DFT results

Compound; Case; Theory; Remark; Hf 4f7/2 BE shift from the substrate signal [eV]; Final-state term of ΔEB(Hf 4f7/2) relative to the substrate peak [eV]
surface-fluorinated (-111)-oriented monoclinic HfO2 (fluorine areal density 18.3 nm⁻²); "surface Hf atom (bonded to 3 O and 4 F, and to Cl of the adsorbate; 2.1 Å below the adsorbate-free surface's top heavy atom) beside intact adsorbed AlMe2Cl, coverage 0.76 per nm²"; r2SCAN ΔSCF on r2SCAN+rVV10 geometries; "its lab check passed, but had no case like this; the surface is metastable, as it has a lower form; a bond of the surface opens; less sure, as electrons probably drifted into a level that the hole pulls down; less sure for a transition metal in a compound"; 0.97; 0.11